Computed values

Crystal; System; Theory; Surface energy [J/m²]
B31 NiSi; (001) surface plane, 8.3 Å thick film; PBEsol; 2.15